Calculated properties

* Al₂CoIr₂FeZr₂ (P-4m2, no. 115): MACE-MPA-0 (machine-learned potential) Hill-averaged shear modulus GH 72.41 GPa, VRH Young's modulus 191.0 GPa, C11 289.8 GPa, C12 91.46 GPa, C13 146.5 GPa, C33 233.3 GPa
* GaIn₅As₂Sb₄ (Pm, no. 6): HSE (remark: doubtful) mean density of states in a window of roughly ±0.4 eV centred on EF 0.401 states/eV per atom
* Au2CdSiS2Se2 (C2): HSE volume per atom 24.2 Å^3/atom
* AlS (I4/mmm, no. 139): HSE calculated Eg 1.23 eV
* Co₃WSi₅ (I-4m2, no. 119): r²SCAN mean density of states in a window of roughly ±0.2 eV centred on EF 0.262 states/eV per atom, Hill-averaged shear modulus GH 94.46 GPa, VRH Young's modulus 245.9 GPa, C11 353.6 GPa, C12 118.8 GPa, C13 153.6 GPa
* ordered CdPbSe₀.₅Te₁.₅ (Fmm2, no. 42): r²SCAN enthalpy of formation -0.42 eV per atom
* GeSe₂ (P4₁2₁2, no. 92), [100]–[001] shear strain: +4.5%: r²SCAN average electron effective mass 0.58 m_0
* BaP₂HfO₆ (R-3, no. 148): r²SCAN (remark: doubtful: two programs disagree under PBEsol) unit cell dimension c 20.31 Å
* V₂PtS₆ (C2/m, no. 12), [010] axis strained uniaxially by -2%: PBEsol+DMFT maximum long-time d-shell magnetic moment in the paramagnetic phase 0.059 μ_B, maximum short-time (τ = 0) d-shell moment 1.749 μ_B, quasiparticle mass renormalisation 1.044
* Ni₃In₂As (R-3m, no. 166), lattice fixed to that of Mg₂Ni₃As: r2SCAN+rVV10 mean density of states in a window of roughly ±0.2 eV centred on EF 0.445 states/eV per atom
* LuKO₂ (P6₃/mmc, no. 194), pressure: 10 GPa: HSE06+BSE (remark: doubtful) lowest direct exciton binding energy 0.947 eV, lowest bright exciton energy 5.114 eV, refractive index at λ = 589 nm from the Bethe–Salpeter equation 1.939
* In3GaAs2Sb2 (Pmm2): PET-MAD-S 1.6 (machine-learned potential) enthalpy of formation -0.28 eV per atom
* W₈Ta₂Zr (C2/m, no. 12): PET-MAD-S 1.6 (machine-learned potential) enthalpy of formation -0.02 eV per atom
* SnAgNi₂ (Ama2, no. 40): GGA-PBEsol enthalpy of formation -0.02 eV per atom
* TiAg2Al (Fm-3m): HSEsol volume per atom 16.0 Å^3/atom
* HgLi₂GeS₂Se₂ (Fmm2, no. 42): GGA-PBEsol calculated smallest direct gap 1.116 eV